Computed values

Q: What does rev-vdW-DF2 on r²SCAN+rVV10 geometries give for one Cl2 molecule in low-density amorphous SiO2 (at one cell's bottleneck, in a ring of 9 Si and 9 O atoms, centred 2.82 Å from the nearest atom of the undisturbed glass, closest contact Cl to O 2.96 Å) (remark: not checked against measurements; the glass is a bond-switching model)?
A: The permeation activation energy E_P (maximum along the most favorable pathway through the glass, measured from the free gas) is -0.02 eV and the activation energy for diffusion, from the most stable site to the top of the easiest path through the glass is 0.44 eV.